| Formula | Symmetry | Functional | Calculated band gap [eV] |
|---|---|---|---|
| C4MoTi3 | #139 | HISS | 0.0 |